tetragonal Zr2Sb (space group I4/mmm, No. 139), (100) surface plane, 4.1 Å film
functional: r²SCAN+SOC
WF: 3.62 eV

monoclinic Zr3Nb2N5 (space group C2/m, No. 12), (110) surface plane, 12.0 Å film
functional: r²SCAN+SOC
WF: 3.47 eV

Ni7Si3 (space group C2/m), (100) surface, 17.9 Å film
functional: r²SCAN
WF: 4.79 eV

Hf3Zr2Se10, neutral Se vacancy (site 3 of 5) in a sheet, 30-atom cell
functional: optB86b-vdW
remark: doubtful
WF: 4.91 eV

cubic RhCo3 (space group Pm-3m, No. 221), (311) surface plane, 5.4 Å film
functional: HSE
WF: 4.22 eV

CoPt3Ni3, (010) film, about 7 Å thick (on the ordered crystal's own axes), with Au for the outermost Pt
functional: HSE
WF: 4.69 eV

rhombohedral Bi2SbTe (space group R-3m, No. 166), (11-20) surface plane, 13.8 Å film
functional: MGGAC
WF: 4.09 eV

tetragonal HfSb2 (space group I4/mcm, No. 140), (101) surface plane, 4.5 Å film
functional: r²SCAN+SOC
WF: 4.55 eV

Y2ZnIn, film with its surfaces parallel to the (110) planes, about 10 Å thick, with Sn for the outermost In
functional: GGA-PBEsol
WF: 3.67 eV

orthorhombic Co3Ni (space group Pmmn, No. 59), (100) surface plane, 4.0 Å film
functional: HSE
remark: doubtful
WF: 4.44 eV

tetragonal WMoAl2 (space group P4mm, No. 99), (110) surface plane, 6.8 Å film
functional: HSE
WF: 4.57 eV

tetragonal LaPdSi (space group I41md, No. 109), (110) surface plane, 12.0 Å film
functional: r²SCAN
WF: 3.55 eV